We ran r2SCAN on the (211) surface plane of CoFe₈ (I4/mmm, #139) and found that its WF is 4.25 eV.